[B2GP-PLYP-D3(BJ)//ωB97X-D3(BJ)] the gas-phase dissociative electron attachment e⁻ + W(SiMe3)F5 → W(SiMe3)F4 + F⁻ (remark: not checked against measurements): thermochemical threshold energy at 0 K = 0.92 eV
[r²SCAN] N1 Ti1 in No. 225, free-standing 1.83 nm thick (111) film, conduction along [10-1] at 300 K, decomposed by atomic-sphere projection, 15 layers of atoms, each face ending in titanium (remark: magnetic here, unlike the bulk, perhaps spuriously): share of the ballistic conductance (layer 1 from the top, Ti) = 14.0 %, share of the ballistic conductance (layer 2 from the top, N) = 0.6 %, share of the ballistic conductance (layer 3 from the top, Ti) = 7.2 %, share of the ballistic conductance (layer 4 from the top, N) = 1.2 %, share of the ballistic conductance (layer 5 from the top, Ti) = 12.6 %, share of the ballistic conductance (layer 6 from the top, N) = 1.4 %
[B2GP-PLYP-D3(BJ)//ωB97X-D3(BJ)] gas-phase dissociative ionization e⁻ + thd → (CH3)3CCCHC(O)C(CH3)3 + O⁺ + 2 e⁻, parent molecule: the neutral radical of the 2,2,6,6-tetramethyl-3,5-heptanedionato ligand (remark: not checked against measurements): thermochemical threshold energy at 0 K = 18.86 eV
[CCSD(T)//ωB97X-D3(BJ)] CoCl2(NH2) → CoCl(NH2) + Cl (gas phase) (remark: not checked against measurements): bond dissociation energy at 0 K = 2.25 eV
[ωB97M-V/SMD//B3LYP-D4] wet-chemical oxidation by aqueous HO2⁻ of the Si-Si bond of SiH(OH)-Si on a Si(100)-like edge of a 10-atom Si cage cluster passivated with H, stepwise oxidation mechanism, 3 additional explicit waters, etchant concentration 1 mol/L (remark: this method missed its lab check): Gibbs energy barrier at 25 °C (largest rise from the reactants or any minimum reached first) = 38.4 kJ/mol, log10 of the Eyring rate per bond in s⁻¹ (25 °C, 1 mol/L of etchant) = 6.1, log10 of the second-order Eyring rate constant per bond in L mol⁻¹ s⁻¹ (25 °C, dilute limit) = 8.8
[HISS] V_O near the a-SiO2/a-InGaZnO4 interface, model 2, at a depth of 0.5 Å in amorphous InGaZnO4 from interface 1, with 1 In, 1 Si and 1 Zn nearest neighbors, E_F = E_VBM of a-InGaZnO4, relative to molecular O2 (remark: one site in one model; includes a wider rearrangement of the stack; not converged with the cell's size; a lower structure may be missing; not checked against measurements): formation energy (charge +2) = -1.78 eV
[HSE] Ga1 In1 O4 Zn1 in No. 10, phosphorus atom occupying an oxygen lattice site (PO), cation-ordered structure, O site coordinated by 2 Ga + 2 Zn, average distance 2.03 Å, total magnetic moment 1 μB for q = 0 and 0 μB for q = -1, metastable configuration for q = -1 (remark: one charge is never the lowest (negative U)): transition level above valence band (0/-1) = 2.53 eV, transition level below conduction band (0/-1) = 0.49 eV
[GGA-PBEsol] Ni substitution for Si at the Σ11 (113)[1-10] symmetric tilt GB in fluorite CoSi2, areal solute density 1/0.94 nm⁻² (remark: not checked against measurements; the fracture surfaces are metastable): Rice-Wang change in the work of separation per solute atom (negative if embrittling) (solute at its most stable site on either fracture surface) = -0.29 eV
[r²SCAN+rVV10] t-phase HfO2 (P42/nmc) with 9.38% Be (cation-site basis) and 4.69% compensating O vacancies (O-site basis), stress-free, Hf29Be3O61 SQS supercell, one configuration (remark: not checked against measurements; the tetragonal cell is distorted, and is tetragonal only on average): mean optical permittivity = 4.47
[rev-vdW-DF2] a 2-atom Ir cluster on α-cristobalite SiO2(101) with 4.9 single silanols per nm², lowest form found, unreacted with the surface (remark: the same calculation in r2SCAN+rVV10 missed its lab check; rests on an intact structure that is metastable against reacting with the surface): energy per atom relative to the bulk metal = 4.62 eV, binding energy per atom against free atoms (positive if bound) = 3.08 eV
[GGA-PBEsol] polar orthorhombic (Pca21) HfO2 with Er on 6.25% of the cation sites and compensating vacancies on 1.56% of the O sites, stress-free, one quasi-random Hf30Er2O63 cell, lowest unconstrained path found for polarization reversal in 32 formula units (remark: not checked against measurements): switching barrier = 50.9 meV per formula unit
[spin-polarized r²SCAN+rVV10 on geometries relaxed without spin] wurtzite Al0.67Sc0.33N(0001) film sandwiched between two Pt(111) electrodes under short-circuit boundary conditions, 8 cation planes thick, ordered alloy with zigzag chains of the rarer cation, at +2% biaxial strain, fcc Pt strained to fit the film, abrupt single-domain model (remark: the same calculation in HSE06 missed its lab check): electron barrier (interface that the polarization points away from) = 1.61 eV, electron barrier (interface that the polarization points toward) = 1.70 eV, hole barrier (interface that the polarization points away from) = 1.17 eV, hole barrier (interface that the polarization points toward) = 1.07 eV